Computed values

ordered In0.5Ga0.5Se, 2D sheet by r2SCAN+rVV10 (remark: doubtful) → ionization potential 6.4 eV
orthorhombic Sc2ZrAs2S2 (space group #47) by AM05 → DOS near EF (about ±0.4 eV) 0.359 states/eV per atom